First-principles data

Q: What does r²SCAN give for WO3 (Pm-3m) (-1% biaxial strain in the (001) plane)?
A: The E(ε) − E(0) is 6.698 meV atom⁻¹ and the avg. in-plane stress (+ = tension) is -7.497 GPa.